| compound | case | theory | length of the shortest gallium–nitrogen bond [Å] | Ga-N bond length (max) [Å] | distance from adsorbate Ga to the bonded surface O atom [Å] | height above the topmost non-hydrogen atom of the adsorbate-free surface [Å] |
|---|---|---|---|---|---|---|
| hydroxylated alpha-phase Al2O3 (0001) with 15.3 × 10¹⁴ bridging OH groups per cm² | Ga atom (bonded to 3 N, and to O of the surface) of intact adsorbed Ga(NMe2)3, adsorbed at an areal density of 0.73/nm² | r2SCAN+rVV10 | 1.90 | 1.92 | 2.04 | 2.2 |